hexagonal GaN(0001)A/ZrS2(0001) interface by r2SCAN+rVV10 -> W_sep 1.36 J/m^2, closest atomic contact across the interface 1.68 Å, dipole potential step across the interface -0.75 eV